Calculated properties

formula & symmetry & case & theory & remark & result \\
\hline
monoclinic hafnium oxide & P2_1/c & Nb(Hf) center, net spin 0 μB at charge +1 and 1 μB at charge 0 & DFT-HSE06 & the host also self-traps holes; such values missed their lab check & emission width at 0 K (hole capture at charge 0) 0.56 eV \\
β-silicon nitride & - & Ag(i) center, net spin 1 μB at charge -2 and 0 μB at charge -3 & HISS & one charge is never the lowest (negative U); such values missed their lab check & emission width at 0 K (hole capture at charge -3) 0.58 eV \\
wurtzite GaN & P63mc & vacancy of Ga next to interstitial H, net spin 1 μB at charge -1 and 0 μB at charge -2 & DFT-r2SCAN & such values missed their lab check & emission width at 0 K (electron capture at charge -1) 0.40 eV; emission width at 0 K (hole capture at charge -2) 0.30 eV \\
4H-silicon carbide & P6_3mc & Cd(Si) center, on the hexagonal site of Si, net spin 3 μB at charge +1 and 2 μB at charge 0 & DD-r2SCAN & such values missed their lab check & emission width at 0 K (electron capture at charge +1) 0.35 eV \\
diamond cubic silicon & Fd-3m & H(i)-Ag(Si) complex, net spin 1 μB at charge +1 and 2 μB at charge 0 & DFT-HSE06 & the spin is unsure; such values missed their lab check & emission width at 0 K (electron capture at charge +1) 0.09 eV \\
zinc-blende SiGe & - & Pd(Si) center, an ordered alloy, net spin 1 μB at charge +1 and 0 μB at charge 0 & HISS & the same atoms are lower as another defect; the spin is unsure; a lower electronic state was found; such values missed their lab check & emission width at 0 K (hole capture at charge 0) 0.09 eV \\
diamond-cubic Ge & Fd-3m & Ag on Ge's site, net spin 1 μB at charge 0 and 2 μB at charge -1 & DFT-HSE06 & the spin is unsure; such values missed their lab check & emission width at 0 K (electron capture at charge 0) 0.06 eV; emission width at 0 K (hole capture at charge -1) 0.04 eV \\
low quartz (silica) & - & Sn(Si)-Mg(Si) complex, net spin 1 μB at charge -1 and 0 μB at charge -2, in a metastable form at charge -2 & DFT-r2SCAN & such values missed their lab check & emission width at 0 K (electron capture at charge -1) 0.65 eV; emission width at 0 K (hole capture at charge -2) 0.50 eV \\